Within SOGGA11, a neutral missing Ca atom in TaCrCa2O6 (space group C2/m, No. 12) (40-site supercell, all Δμ = 0 relative to the elemental phases) (remark: not the ground state; doubtful: it includes the strain energy of another functional's geometry) is found to have a defect formation energy of 4.15 eV.
Neutral antisite In on the Al sublattice (site 2 of 3) in Al3Ga3In2Sb8 (space group P1, No. 1) (32-site supercell, all Δμ = 0 relative to the elemental phases) was studied in TM (remark: doubtful: it includes the strain energy of another functional's geometry), where its defect formation energy equals 0.05 eV.
A neutral As-on-B antisite in Ga2BAs3 (space group I-4m2) (54-atom cell, from the pure elements) was studied in DFT-LDA (remark: doubtful: it includes the strain energy of another functional's geometry), where its defect formation energy equals -0.15 eV.
Within HSE, a neutral missing W atom in Cr2WNb (space group P4/mmm, No. 123) (32-site supercell, all Δμ = 0 relative to the elemental phases) (remark: doubtful: it includes the strain energy of another functional's geometry) is found to have a defect formation energy of 5.63 eV.
Within MACE-MPA-0 (machine-learned potential), a neutral Ga vacancy (next to 3 As and 1 Sb) in Ga6P2AsSb3 (space group P3m1) (36-atom cell, from the pure elements) is found to have a defect formation energy of 1.78 eV.
Within GGA-PBEsol, a neutral missing Fe atom (site 1 of 3) in NiFe7 (space group I4/mmm, No. 139) (32-atom simulation cell, Fe-rich chemical potentials) is found to have a defect formation energy of 1.74 eV.
A neutral Ge self-interstitial in PtIr3Ge4 (space group Pm, No. 6) (32-site supercell, all Δμ = 0 relative to the elemental phases) was studied in GGA-PBEsol, where its defect formation energy equals 2.93 eV.
Within GGA-PBEsol, neutral antisite Te on the Cr sublattice in Cr2MnTeO8 (space group Cmmm, No. 65) (24-site supercell, all Δμ = 0 relative to the elemental phases) (remark: not the ground state) is found to have a defect formation energy of 4.44 eV.